Zn3Hg5Se4Te4 in Cm; PBEsol+D3(BJ) (remark: doubtful: it includes the strain energy of another functional's geometry); energy relative to the composition-weighted average of Zn2SeTe and Hg2SeTe in their P3m1 forms 7.560 meV/atom